DFT results

At the SevenNet-0 (machine-learned potential) level, rhombohedral PbSi₃ (space group No. 160) (cell parameters taken from SnSi₃) shows a lowest optical-branch frequency at the BZ center (negative for an imaginary mode) of 46.14 cm⁻¹.
According to PBEsol, a sheet of Fe2SbCl (remark: doubtful) has a spin polarization near the Fermi level of 34.19 %.